Crystal & Symmetry & Method & Calculated band gap [eV] \\
\hline
Mg2HgO3 & R-3m & LDA & 1.6 \\
Nb-V-In compound Nb$_{5}$VIn$_{2}$ & I4/mmm & WC & 0.0 \\
ThRbCsGeS$_{4}$ & P2/m & HSE06 & 2.4 \\
H$_{4}$SnNI$_{3}$ & R3 & sX-LDA & 1.2 \\